PbO2 (Pnma), (001) surface, 8.5 Å film
functional: LDA
remark: doubtful: the cells may differ in a second way, such as a distortion that only some of them made, so their differences needn't come from the stated change
calculated band gap: 0.4 eV
experiment: bulk PbO2 (β, P42/mnm): optical gap 1.7 eV

MgTiCu4 (F-43m), Zr substituting for Ti, 1 in 4
functional: MACE-MPA-0 (machine-learned potential)
substitution energy: -0.6 eV

intermetallic Nb₂VRu₆Zn₃ (Immm, orthorhombic)
functional: PET-OMAD-S (machine-learned potential)
shear modulus (Hill average): 91.49 GPa
Young's modulus (Hill average): 241.9 GPa
highest zone-centre vibration of the computed cell: 252.9 cm⁻¹
energy of mixing from NbRu2Zn and VRu2Zn in the Fm-3m structure: 2.633 meV/atom
Poisson's ratio (Hill average): 0.322
longitudinal speed of sound in a polycrystal: 5.788 km/s

PbClI (P3m1, trigonal), two-dimensional crystal, layer count 3
functional: HSE12
calculated band gap: 3.7 eV

intermetallic Fe₈Pt (100) surface (I4/mmm, tetragonal), d_slab = 4.3 Å
functional: PBEsol
net moment: 2.6 μB/atom

Ti2TaCu6 (P6/mmm), (10-10) surface, 12.6 Å film
functional: r2SCAN+SOC
remark: doubtful: it includes the strain energy of another functional's geometry
surface energy: 2.4 J/m2

intermetallic AuSnBi (F-43m, cubic), neutral antisite bismuth on the gold sublattice, pure-element reservoirs, 24-atom supercell
functional: HSE06
remark: doubtful: it includes the strain energy of another functional's geometry
defect formation energy: 1.0 eV

ordered Sn₀.₆Ge₀.₄Se₂ (P-3m1, trigonal), gallium-for-tin substitution (site 2 of 2), substitution level 1/9
functional: LDA
density of states within about 0.4 eV of the Fermi level: 0.403 states/eV per atom